Relaxed structures from a DFT study of Ni(CH3CH(CH2)NCHCHNCH(CH3)CH3)(iPr-dad) adsorbed on Al-terminated NiAl(100)

They can include metastable forms and reference structures, such as a clean host or a free molecule. Learned potentials proposed many of the starting structures, and made any amorphous part.

A slab (Al72C16H31N4Ni55), relaxed in rev-vdW-DF2 with the first 72 atoms held:
178
Lattice="12.2214 0 0 0 12.2214 0 0 0 27.5" pbc="T T F"
Al 2.037 0 6
Al 6.111 0 6
Al 10.184 0 6
Al 0 2.037 6
Al 4.074 2.037 6
Al 8.148 2.037 6
Al 2.037 4.074 6
Al 6.111 4.074 6
Al 10.184 4.074 6
Al 0 6.111 6
Al 4.074 6.111 6
Al 8.148 6.111 6
Al 2.037 8.148 6
Al 6.111 8.148 6
Al 10.184 8.148 6
Al 0 10.184 6
Al 4.074 10.184 6
Al 8.148 10.184 6
Ni 0 0 7.44
Ni 4.074 0 7.44
Ni 8.148 0 7.44
Ni 2.037 2.037 7.44
Ni 6.111 2.037 7.44
Ni 10.184 2.037 7.44
Ni 0 4.074 7.44
Ni 4.074 4.074 7.44
Ni 8.148 4.074 7.44
Ni 2.037 6.111 7.44
Ni 6.111 6.111 7.44
Ni 10.184 6.111 7.44
Ni 0 8.148 7.44
Ni 4.074 8.148 7.44
Ni 8.148 8.148 7.44
Ni 2.037 10.184 7.44
Ni 6.111 10.184 7.44
Ni 10.184 10.184 7.44
Al 2.037 0 8.881
Al 6.111 0 8.881
Al 10.184 0 8.881
Al 0 2.037 8.881
Al 4.074 2.037 8.881
Al 8.148 2.037 8.881
Al 2.037 4.074 8.881
Al 6.111 4.074 8.881
Al 10.184 4.074 8.881
Al 0 6.111 8.881
Al 4.074 6.111 8.881
Al 8.148 6.111 8.881
Al 2.037 8.148 8.881
Al 6.111 8.148 8.881
Al 10.184 8.148 8.881
Al 0 10.184 8.881
Al 4.074 10.184 8.881
Al 8.148 10.184 8.881
Ni 0 0 10.321
Ni 4.074 0 10.321
Ni 8.148 0 10.321
Ni 2.037 2.037 10.321
Ni 6.111 2.037 10.321
Ni 10.184 2.037 10.321
Ni 0 4.074 10.321
Ni 4.074 4.074 10.321
Ni 8.148 4.074 10.321
Ni 2.037 6.111 10.321
Ni 6.111 6.111 10.321
Ni 10.184 6.111 10.321
Ni 0 8.148 10.321
Ni 4.074 8.148 10.321
Ni 8.148 8.148 10.321
Ni 2.037 10.184 10.321
Ni 6.111 10.184 10.321
Ni 10.184 10.184 10.321
Al 12.218 2.032 11.727
Al 4.084 6.107 11.746
Al 6.1 8.156 11.713
Al 10.17 12.195 11.748
Al 6.099 0.042 11.794
Al 4.071 2.023 11.794
Al 8.133 2.043 11.789
Al 2.058 4.072 11.768
Al 6.12 4.071 11.764
Al 10.17 4.076 11.76
Al 0.014 6.126 11.795
Al 8.175 6.104 11.754
Al 1.986 8.148 11.784
Al 10.218 8.149 11.783
Al 12.216 10.139 11.818
Al 4.06 10.207 11.775
Al 8.15 10.213 11.761
Al 2.058 12.198 11.764
Ni 8.167 8.189 13.127
Ni 0.003 12.218 13.086
Ni 1.992 2.011 13.189
Ni 10.197 2.017 13.17
Ni 0.021 4.015 13.168
Ni 6.167 6.072 13.188
Ni 10.193 6.11 13.24
Ni 4.022 8.174 13.176
Ni 6.091 10.243 13.233
Ni 6.078 2.163 13.274
Ni 4.109 4.106 13.281
Ni 2.119 6.087 13.265
Ni 10.149 10.143 13.349
Ni 2.067 10.169 13.344
Ni 8.19 12.19 13.289
Ni 8.124 4.109 13.357
Ni 4.014 12.148 13.381
Ni 12.083 8.155 13.501
Al 6.163 8.144 14.397
Al 10.224 4.027 14.55
Al 1.929 0.011 14.608
Al 10.265 0.027 14.557
Al 6.103 0.097 14.575
Al 4.017 2.036 14.601
Al 8.161 2.027 14.599
Al 12.21 2.007 14.62
Al 2.043 4.035 14.609
Al 0.038 6.011 14.588
Al 4.181 6.194 14.581
Al 8.16 6.164 14.624
Al 2.011 8.11 14.605
Al 8.083 10.202 14.683
Al 12.201 10.258 14.685
Al 6.081 4.122 14.788
Al 9.978 8.096 14.765
Al 4.153 10.077 14.765
N 8.831 7.087 16.271
H 10.569 5.97 16.535
N 4.341 6.529 16.53
Ni 5.824 8.102 16.633
N 4.116 9.384 16.619
N 8.109 10.109 16.557
H 9.063 11.944 16.646
C 5.802 4.501 16.769
C 2.979 8.522 16.793
C 3.139 7.153 16.863
H 3.657 4.586 17.04
C 7.71 7.666 17.05
H 3.112 12.018 17.006
H 6.672 5.08 17.117
H 8.741 4.449 17.239
C 9.781 6.373 17.206
H 2.283 6.527 17.16
H 2.038 8.952 17.162
H 5.855 3.531 17.299
C 4.545 5.225 17.258
C 7.482 9.074 17.258
H 6.777 0.161 17.436
C 8.626 11.225 17.375
H 10.962 8.152 17.625
H 5.21 10.856 17.569
H 10.579 10.347 17.737
C 4.266 10.329 17.779
C 9.204 5.162 17.939
H 7.52 7.057 17.945
C 3.159 11.377 17.902
H 2.165 10.928 18.055
C 7.549 12.01 18.13
C 10.466 7.333 18.17
H 7.178 9.342 18.283
C 9.762 10.811 18.309
H 10.027 4.636 18.447
H 8.002 0.662 18.626
H 8.463 5.435 18.706
C 4.592 5.473 18.768
H 11.231 6.795 18.75
H 10.167 11.693 18.83
H 3.363 12.034 18.762
H 9.749 7.777 18.877
H 7.062 11.401 18.908
H 5.454 6.112 19.021
H 5.144 8.747 19.014
H 3.679 5.968 19.137
C 4.407 9.562 19.097
H 9.414 10.095 19.07
H 4.705 4.519 19.303
H 3.448 9.115 19.401
H 4.732 10.24 19.901

A slab (Al72C16H31N4Ni55), relaxed in rev-vdW-DF2 with the first 72 atoms held:
178
Lattice="12.2214 0 0 0 12.2214 0 0 0 27.5" pbc="T T F"
Al 2.037 0 6
Al 6.111 0 6
Al 10.184 0 6
Al 0 2.037 6
Al 4.074 2.037 6
Al 8.148 2.037 6
Al 2.037 4.074 6
Al 6.111 4.074 6
Al 10.184 4.074 6
Al 0 6.111 6
Al 4.074 6.111 6
Al 8.148 6.111 6
Al 2.037 8.148 6
Al 6.111 8.148 6
Al 10.184 8.148 6
Al 0 10.184 6
Al 4.074 10.184 6
Al 8.148 10.184 6
Ni 0 0 7.44
Ni 4.074 0 7.44
Ni 8.148 0 7.44
Ni 2.037 2.037 7.44
Ni 6.111 2.037 7.44
Ni 10.184 2.037 7.44
Ni 0 4.074 7.44
Ni 4.074 4.074 7.44
Ni 8.148 4.074 7.44
Ni 2.037 6.111 7.44
Ni 6.111 6.111 7.44
Ni 10.184 6.111 7.44
Ni 0 8.148 7.44
Ni 4.074 8.148 7.44
Ni 8.148 8.148 7.44
Ni 2.037 10.184 7.44
Ni 6.111 10.184 7.44
Ni 10.184 10.184 7.44
Al 2.037 0 8.881
Al 6.111 0 8.881
Al 10.184 0 8.881
Al 0 2.037 8.881
Al 4.074 2.037 8.881
Al 8.148 2.037 8.881
Al 2.037 4.074 8.881
Al 6.111 4.074 8.881
Al 10.184 4.074 8.881
Al 0 6.111 8.881
Al 4.074 6.111 8.881
Al 8.148 6.111 8.881
Al 2.037 8.148 8.881
Al 6.111 8.148 8.881
Al 10.184 8.148 8.881
Al 0 10.184 8.881
Al 4.074 10.184 8.881
Al 8.148 10.184 8.881
Ni 0 0 10.321
Ni 4.074 0 10.321
Ni 8.148 0 10.321
Ni 2.037 2.037 10.321
Ni 6.111 2.037 10.321
Ni 10.184 2.037 10.321
Ni 0 4.074 10.321
Ni 4.074 4.074 10.321
Ni 8.148 4.074 10.321
Ni 2.037 6.111 10.321
Ni 6.111 6.111 10.321
Ni 10.184 6.111 10.321
Ni 0 8.148 10.321
Ni 4.074 8.148 10.321
Ni 8.148 8.148 10.321
Ni 2.037 10.184 10.321
Ni 6.111 10.184 10.321
Ni 10.184 10.184 10.321
Al 6.118 0.006 11.745
Al 4.066 2.037 11.729
Al 6.131 4.092 11.749
Al 0.001 2.039 11.76
Al 8.147 2.05 11.769
Al 2.036 4.09 11.752
Al 10.19 4.064 11.767
Al 0.006 6.128 11.79
Al 4.071 6.132 11.782
Al 8.155 6.103 11.785
Al 6.078 8.145 11.771
Al 10.208 8.136 11.776
Al 2.019 8.152 11.802
Al 0.023 10.155 11.792
Al 4.048 10.174 11.786
Al 8.147 10.184 11.762
Al 2.028 12.198 11.772
Al 10.183 12.211 11.759
Ni 6.086 2.053 13.143
Ni 4.109 4.047 13.121
Ni 8.14 0.003 13.229
Ni 4.101 0.053 13.169
Ni 2.078 2.041 13.227
Ni 10.138 1.958 13.23
Ni 8.143 8.143 13.192
Ni 6.12 10.249 13.216
Ni 10.208 10.169 13.151
Ni 12.194 12.167 13.246
Ni 0.057 4.129 13.262
Ni 8.119 4.092 13.301
Ni 6.157 6.082 13.292
Ni 10.206 6.117 13.257
Ni 1.992 6.158 13.304
Ni 3.969 8.137 13.33
Ni 0.026 8.117 13.427
Ni 1.978 10.122 13.39
Al 2.068 0.01 14.55
Al 12.219 2.032 14.496
Al 10.191 4.002 14.508
Al 2.127 4.075 14.549
Al 6.081 8.18 14.528
Al 6.104 0.066 14.616
Al 4.098 2.05 14.632
Al 8.091 2.029 14.627
Al 6.067 4.027 14.622
Al 4.101 6.044 14.583
Al 8.108 10.193 14.635
Al 4.105 10.257 14.57
Al 8.174 6.122 14.732
Al 10.114 8.167 14.65
Al 10.142 12.199 14.678
Al 12.165 6.04 14.808
Al 12.185 10.227 14.792
Al 2.049 8.121 14.859
N 9.515 8.716 16.436
C 9.066 10.137 16.453
C 10.199 11.182 16.478
H 0.208 3.647 16.626
N 0.029 5.709 16.637
Ni 11.505 8.555 16.635
N 11.563 10.585 16.585
C 8.545 6.415 16.693
N 2.165 8.014 16.717
H 4.214 8.277 16.734
H 7.511 8.288 16.849
H 0.942 0.696 16.902
H 9.537 5.996 16.928
C 8.517 7.873 17.14
H 7.813 5.845 17.293
H 8.39 10.3 17.307
H 10.027 11.87 17.32
C 0.1 4.442 17.394
C 12.191 6.879 17.425
H 10.183 3.993 17.495
C 0.98 7.925 17.471
C 3.409 8.225 17.493
H 3.283 10.405 17.583
H 2.25 4.527 17.707
H 1.098 10.584 17.676
C 0.361 0.365 17.78
H 11.641 0.938 17.799
H 3.812 6.115 17.838
C 0.117 11.074 17.758
C 11.044 4.113 18.174
C 1.333 4.367 18.295
C 3.458 9.553 18.259
H 11.668 6.76 18.389
C 3.737 7.049 18.414
H 1.04 8.408 18.459
H 0.94 0.635 18.677
H 11.173 3.169 18.725
C 8.638 8.011 18.663
H 4.454 9.68 18.71
H 1.396 3.377 18.773
H 10.79 4.894 18.908
H 4.7 7.22 18.921
H 9.556 7.513 19.012
H 8.673 9.063 18.984
H 1.296 5.129 19.088
H 2.719 9.592 19.075
H 11.45 9.575 19.082
C 11.687 10.649 19.082
H 2.963 6.917 19.186
H 7.778 7.531 19.154
H 10.749 11.199 19.26
H 0.14 10.864 19.925

A slab (Al72C16H31N4Ni55), relaxed in rev-vdW-DF2 with the first 72 atoms held:
178
Lattice="12.2214 0 0 0 12.2214 0 0 0 27.5" pbc="T T F"
Al 2.037 0 6
Al 6.111 0 6
Al 10.184 0 6
Al 0 2.037 6
Al 4.074 2.037 6
Al 8.148 2.037 6
Al 2.037 4.074 6
Al 6.111 4.074 6
Al 10.184 4.074 6
Al 0 6.111 6
Al 4.074 6.111 6
Al 8.148 6.111 6
Al 2.037 8.148 6
Al 6.111 8.148 6
Al 10.184 8.148 6
Al 0 10.184 6
Al 4.074 10.184 6
Al 8.148 10.184 6
Ni 0 0 7.44
Ni 4.074 0 7.44
Ni 8.148 0 7.44
Ni 2.037 2.037 7.44
Ni 6.111 2.037 7.44
Ni 10.184 2.037 7.44
Ni 0 4.074 7.44
Ni 4.074 4.074 7.44
Ni 8.148 4.074 7.44
Ni 2.037 6.111 7.44
Ni 6.111 6.111 7.44
Ni 10.184 6.111 7.44
Ni 0 8.148 7.44
Ni 4.074 8.148 7.44
Ni 8.148 8.148 7.44
Ni 2.037 10.184 7.44
Ni 6.111 10.184 7.44
Ni 10.184 10.184 7.44
Al 2.037 0 8.881
Al 6.111 0 8.881
Al 10.184 0 8.881
Al 0 2.037 8.881
Al 4.074 2.037 8.881
Al 8.148 2.037 8.881
Al 2.037 4.074 8.881
Al 6.111 4.074 8.881
Al 10.184 4.074 8.881
Al 0 6.111 8.881
Al 4.074 6.111 8.881
Al 8.148 6.111 8.881
Al 2.037 8.148 8.881
Al 6.111 8.148 8.881
Al 10.184 8.148 8.881
Al 0 10.184 8.881
Al 4.074 10.184 8.881
Al 8.148 10.184 8.881
Ni 0 0 10.321
Ni 4.074 0 10.321
Ni 8.148 0 10.321
Ni 2.037 2.037 10.321
Ni 6.111 2.037 10.321
Ni 10.184 2.037 10.321
Ni 0 4.074 10.321
Ni 4.074 4.074 10.321
Ni 8.148 4.074 10.321
Ni 2.037 6.111 10.321
Ni 6.111 6.111 10.321
Ni 10.184 6.111 10.321
Ni 0 8.148 10.321
Ni 4.074 8.148 10.321
Ni 8.148 8.148 10.321
Ni 2.037 10.184 10.321
Ni 6.111 10.184 10.321
Ni 10.184 10.184 10.321
Al 10.203 4.049 11.717
Al 8.132 6.1 11.738
Al 6.082 8.158 11.731
Al 4.075 10.197 11.743
Al 2.042 0.037 11.769
Al 6.121 0.03 11.786
Al 0.023 2.014 11.76
Al 8.143 1.995 11.761
Al 4.078 2.087 11.792
Al 2.076 4.087 11.815
Al 6.088 4.06 11.791
Al 0.033 6.103 11.758
Al 4.048 6.116 11.78
Al 2.014 8.143 11.775
Al 10.173 8.155 11.767
Al 8.193 10.193 11.785
Al 12.177 10.184 11.783
Al 10.186 12.173 11.812
Ni 10.193 2.013 13.099
Ni 8.205 4.031 13.145
Ni 10.182 6.021 13.132
Ni 1.993 10.241 13.141
Ni 0.018 4.054 13.165
Ni 6.082 6.122 13.199
Ni 8.097 8.13 13.176
Ni 12.188 8.133 13.197
Ni 6.182 10.263 13.181
Ni 4.082 0.086 13.287
Ni 2.005 2.027 13.319
Ni 6.186 2.003 13.305
Ni 3.979 8.108 13.255
Ni 0.024 12.193 13.33
Ni 4.088 4.295 13.432
Ni 2.069 6.144 13.4
Ni 8.154 12.147 13.378
Ni 10.185 10.172 13.484
Al 6.061 8.21 14.441
Al 4.071 10.249 14.444
Al 4.107 2.159 14.541
Al 8.165 6.064 14.547
Al 8.245 2.05 14.617
Al 12.149 2.065 14.601
Al 10.203 4.023 14.591
Al 6.221 4.09 14.597
Al 12.163 6.059 14.563
Al 10.13 8.009 14.555
Al 2.049 0.011 14.7
Al 10.204 0.061 14.691
Al 2 4.087 14.672
Al 1.895 8.214 14.684
Al 0.07 10.157 14.695
Al 6.103 0.01 14.78
Al 8.108 10.032 14.755
Al 4.201 6.248 14.913
Ni 3.83 8.561 15.939
N 1.001 9.232 16.222
H 7.082 7.065 16.442
C 6.162 7.71 16.459
H 11.446 8.214 16.584
N 7.362 9.86 16.61
N 2.124 12.078 16.635
N 4.895 6.996 16.666
H 1.771 1.897 16.762
C 6.271 12.08 16.805
C 2.257 9.626 16.894
C 6.401 9.032 17.013
H 8.371 11.643 16.959
H 6.404 0.872 17.226
C 0.047 8.627 17.21
H 5.32 11.691 17.212
H 4.161 1.641 17.344
H 5.561 4.395 17.345
H 1.155 6.745 17.349
C 2.525 10.965 17.261
C 7.417 11.191 17.297
C 2.054 1.094 17.468
H 11.183 10.489 17.542
H 2.489 8.949 17.73
H 5.696 9.41 17.77
H 3.65 5.882 17.883
H 12.204 0.705 18.005
C 4.674 6.295 17.96
C 0.606 7.443 18.003
C 3.376 1.511 18.106
C 11.659 9.684 18.127
C 5.644 5.128 18.165
H 6.688 5.478 18.199
H 3.135 11.083 18.171
C 0.929 0.976 18.497
H 11.991 6.889 18.456
H 3.243 2.477 18.618
H 1.272 7.758 18.822
H 10.891 9.228 18.771
H 0.205 10.137 18.773
C 7.506 11.062 18.819
H 3.74 0.787 18.852
H 0.787 1.937 19.013
H 4.048 8.099 19.025
H 5.428 4.607 19.11
H 8.323 10.384 19.112
C 4.718 7.237 19.165
H 1.162 0.209 19.253
H 5.739 7.613 19.334
H 6.567 10.689 19.258
H 7.702 12.053 19.254
H 4.407 6.704 20.076
